Simulation summary

wurtzite AlN (P6_3mc), pair made of magnesium incorporated on the aluminum sublattice and a vacant nitrogen site, defect charge of +2 by r2SCAN meta-GGA -> Al Bader charge averaged over 2 atoms located 3.6 Å from the center of the defect 2.40 e, Al Bader charge averaged over 2 atoms located 3.8 Å from the center of the defect 2.40 e, N Bader charge averaged over 2 atoms located 4.0 Å from the center of the defect -2.40 e, Bader charge of one N atom 5.2 Å from the defect center -2.44 e
clean (0001)-oriented α-Al2O3 surface, surface Al atom (bonded to 3 O, and to Cl of the adsorbate; 0.3 Å above the adsorbate-free surface's top heavy atom) beside reacted GeCl4 (split into Cl3Ge (on Al and O) and Cl (on Al)), 0.73 nm⁻² coverage by r2SCAN on r2SCAN+rVV10 geometries (remark: other products may be lower) -> ground-state q_Bader(Al) 2.46 e, atoms-in-molecules (AIM) charge on Al with the core vacancy present and its charge counted 2.88 e